1. α-cristobalite SiO2 (101) with a trimethylsiloxy grafting density of 2.4 nm⁻² and a surface OH density of 2.4 nm⁻², C atom (in a molecule with no bond to the surface; bonded to 3 H and N; C-N 1.46 Å) of intact adsorbed Sn(NMe2)4, coverage 0.61 × 10¹⁴ cm⁻²: r2SCAN on r2SCAN+rVV10 geometries (remark: one of several forms of this termination; at best metastable, as a reacted form is lower) ground-state QTAIM charge of C 0.37 e, atoms-in-molecules (AIM) charge on C with the core vacancy present and its charge counted -0.77 e, extra electrons in the adsorbate's Bader volumes with the core hole relative to the ground state (overestimate of charge transfer) 0.06
2. HfO2(001) (monoclinic, hydroxylated, bridging OH at 7.6 nm⁻²), C atom (in C4H13HfN2O; bonded to 3 H and N; one of 4 alike) of the adsorbed product of the step O-Hf(NMe2)3* + H2O → O-Hf(NMe2)2(OH)* + HNMe2 (earlier: Hf(NMe2)4 binds at O-H and loses NMe2 as HNMe2), coverage 0.95 × 10¹⁴ cm⁻²: r2SCAN on r2SCAN+rVV10 geometries (remark: the product may have lower forms) ground-state QTAIM charge of C 0.37 e, atoms-in-molecules (AIM) charge on C with the core vacancy present and its charge counted -0.77 e, extra electrons in the adsorbate's Bader volumes with the core hole relative to the ground state (overestimate of charge transfer) 0.14, range of initial-state C 1s core-level shifts among like atoms (max − min) 0.29 eV
3. clean Cu(100), C atom (in C5MoO5; bonded to O and Mo, and to Cu of the surface; one of 4 alike) of reacted Mo(CO)6 (split into C5MoO5 (on Cu) and CO (on Cu)), coverage 0.99 × 10¹⁴ cm⁻²: r2SCAN on r2SCAN+rVV10 geometries (remark: other products may be lower) ground-state QTAIM charge of C 0.79 e, atoms-in-molecules (AIM) charge on C with the core vacancy present and its charge counted 0.14 e, extra electrons in the adsorbate's Bader volumes with the core hole relative to the ground state (overestimate of charge transfer) 0.93
4. hydroxylated h-La2O3(0001) with 10.0 OH nm⁻², C atom (in C2H3O2; bonded to 2 O and C) of the adsorbed product of the step OH* + AcOH → OAc* + H2O, coverage 0.83 × 10¹⁴ cm⁻²: r2SCAN on r2SCAN+rVV10 geometries (remark: one of several forms of this termination; the surface is metastable, as it has a lower form; the product may have lower forms) ground-state QTAIM charge of C 1.66 e
5. clean Pt(111), C atom (in C2H6N; bonded to 3 H and N; one of 2 alike) of the adsorbed product of the step Hf(NMe2)4 → Hf(NMe2)3* + NMe2*, coverage 0.94 × 10¹⁴ cm⁻²: r2SCAN on r2SCAN+rVV10 geometries (remark: the program warned about the relaxation's electronic state; the product may have lower forms) ground-state QTAIM charge of C 0.34 e, atoms-in-molecules (AIM) charge on C with the core vacancy present and its charge counted -0.78 e, extra electrons in the adsorbate's Bader volumes with the core hole relative to the ground state (overestimate of charge transfer) 0.62, range of initial-state C 1s core-level shifts among like atoms (max − min) 0.12 eV
6. (2×2)-O/Ru(0001) (0.25 ML, hcp hollow), C atom (in C8H20N2Si; bonded to 3 H and C; C-C 1.53 Å; one of 5 alike) of reacted SiH2(NHtBu)2 (split into C8H20N2Si (on O and Ru) and 2 × H (on Ru)), coverage 0.57 × 10¹⁴ cm⁻²: r2SCAN on r2SCAN+rVV10 geometries (remark: other products may be lower) ground-state QTAIM charge of C -0.06 e, atoms-in-molecules (AIM) charge on C with the core vacancy present and its charge counted -1.11 e, extra electrons in the adsorbate's Bader volumes with the core hole relative to the ground state (overestimate of charge transfer) 0.32, range of initial-state C 1s core-level shifts among like atoms (max − min) 0.68 eV
7. clean anatase-TiO2(101) slab, C atom (bonded to H and 2 C) of intact adsorbed acetylacetone (enol), coverage 0.86 × 10¹⁴ cm⁻²: r2SCAN on r2SCAN+rVV10 geometries ground-state QTAIM charge of C 0.03 e, atoms-in-molecules (AIM) charge on C with the core vacancy present and its charge counted -1.25 e, extra electrons in the adsorbate's Bader volumes with the core hole relative to the ground state (overestimate of charge transfer) 0.11
8. clean β-Si3N4(0001) slab, C atom (in C5H5; bonded to H and 2 C; one of 4 alike) of reacted MgCp2 (split into C5H5Mg (on N and Si) and C5H5 (on Si)), coverage 0.67 × 10¹⁴ cm⁻²: r2SCAN on r2SCAN+rVV10 geometries (remark: the surface is metastable, as it has a lower form; other products may be lower) ground-state QTAIM charge of C -0.17 e, atoms-in-molecules (AIM) charge on C with the core vacancy present and its charge counted -1.25 e, extra electrons in the adsorbate's Bader volumes with the core hole relative to the ground state (overestimate of charge transfer) 0.21, range of initial-state C 1s core-level shifts among like atoms (max − min) 0.26 eV
9. NH-terminated TiN(111) (1 ML of NH on the sites of the next N layer), C atom (in C5H5Mg; bonded to H, 2 C and Mg; one of 5 alike) of the adsorbed product of the step N-H* + MgCp2 → N-Mg(C5H5)* + CpH, coverage 1.08 × 10¹⁴ cm⁻²: r2SCAN on r2SCAN+rVV10 geometries (remark: an idealized termination; the product may have lower forms; the hole is probably overscreened in this small cell) atoms-in-molecules (AIM) charge on C with the core vacancy present and its charge counted -1.29 e, extra electrons in the adsorbate's Bader volumes with the core hole relative to the ground state (overestimate of charge transfer) 0.45